Computed values

1. amorphous In-Ga oxide (In:Ga = 1:1), O atom (bonded to 1 In and 2 Ga; 3.53 Å from the defect) at an O vacancy (charge +2; the missing O was bonded to 2 In and 2 Ga; nearest metals Ga at 2.0 Å, Ga at 2.1 Å, In at 2.4 Å, In at 2.5 Å and Ga at 3.2 Å): r2SCAN (remark: such values missed their lab check; a learned potential made the glass) quadrupole coupling C_Q of ¹⁷O 2.88 MHz, field-gradient asymmetry η 0.20
2. reaction Ru(EtCp)(dmpd)* → Ru(EtCp)* + dmpd* on Ru(10-15) precovered with 1.2 (EtCp) per nm², 1.69 nm² cell, dmpd: 2,4-dimethylpentadienyl: r²SCAN+rVV10//rev-vdW-DF2 (remark: the same calculation in rev-vdW-DF2 missed its lab check on clean surfaces' barriers) activation barrier from the adsorbed reactant 0.10 eV, energy of the transition state relative to the gas-phase reactant -4.16 eV
3. pristine AlN (10-10) facet, C atom (bonded to 3 H and N; one of 8 alike) of intact adsorbed Hf(NMe2)4, surface coverage 0.59 nm⁻²: r²SCAN ΔSCF on r²SCAN+rVV10 geometries (remark: not checked against measurements; partly dissociated, with a bond stretched by over 18%) core-level C 1s binding-energy shift (relative to C bonded to 3 H and N in gaseous Hf(NMe2)4, a mean over 8 such atoms) 0.12 eV, initial-state part of the C 1s shift (relative to C bonded to 3 H and N in gaseous Hf(NMe2)4, a mean over 8 such atoms) 1.04 eV, final-state (screening) part of the C 1s shift (relative to C bonded to 3 H and N in gaseous Hf(NMe2)4, a mean over 8 such atoms) -0.92 eV
4. one additional B atom incorporated in an amorphous Ti60Ni40 matrix, in one cell, at the most stable site, with nearby atoms Ni 2.17, Ti 2.33, Ti 2.34, Ti 2.38, Ti 2.43, Ti 2.43, Ti 2.43, Ti 2.47, Ti 2.97 Å away, without zero-point energy: PBEsol on rescaled r²SCAN geometries (remark: not checked against measurements; a site's energy may be too low, if the glass itself settled; a most stable site has a host atom moved to another place, and a lower one may have been missed; a learned potential made the glass) solution energy at the most stable site (per atom, from α-rhombohedral B) -1.36 eV
5. adsorbed [Rh(acac)3] on the (100) surface of rhodium, acac: acetylacetonate: rev-vdW-DF2 (remark: this method missed its lab check) adsorption energy (negative if bound) -2.85 eV, formation energy (against Rh(s), CH4(g), H2O(g) and H2(g)) 13.86 eV
6. the gas-phase abstraction CuI + SiCl3 → Cu + SiCl3I: transition-state theory with Eckart tunneling on r²SCAN-D4//ωB97X-D3(BJ) (remark: not checked against measurements; overstated, as the saddle lies below the reactants) log10 of the rate constant in cm³ molecule⁻¹ s⁻¹ (100 °C, high-pressure limit) -9.9, log10 of the rate constant in cm³ molecule⁻¹ s⁻¹ (200 °C, high-pressure limit) -10.2, log10 of the rate constant in cm³ molecule⁻¹ s⁻¹ (300 °C, high-pressure limit) -10.6, log10 of the rate constant in cm³ molecule⁻¹ s⁻¹ (400 °C, high-pressure limit) -10.9
7. monoclinic HfO2 (P21/c), Sn on Hf's site next to interstitial N, charge 0, spin 1/2, about C1 symmetry, nucleus: O with 1 N at 1.32 Å and 2 Hf at 2.15 to 2.48 Å, part of the defect, 1.32 Å from the atom with the most spin: HSE06 net p spin on the atom (in its PAW sphere) 0.303 electrons
8. non-crystalline InGaZnO4, metal with a share of the trapped electrons at interstitial H (charge -1; with two electrons trapped on metals): HSE06 ΔSCF on r²SCAN geometries (remark: not checked against measurements; a learned potential made the glass; without the cell's charged background, about 0.2 eV higher per unit of positive charge; some sites may ionize in a larger cell; some sites aren't minima in HSE06; most sites include a lasting rearrangement of the glass; most sites are probably less stable than at charge +1) core-level Zn 2p binding-energy shift (relative to its element's mean in the defect-free film, mean over 24 sites where that is Zn) -0.17 eV, core-level Zn 2p binding-energy shift (relative to its element's mean in the defect-free film, lowest of 24 sites where that is Zn) -1.06 eV, core-level Zn 2p binding-energy shift (relative to its element's mean in the defect-free film, highest of 24 sites where that is Zn) 0.32 eV, core-level Zn 2p binding-energy shift (relative to its element's mean in the defect-free film, mean over the 20 sites where it's bonded to 3 O) -0.22 eV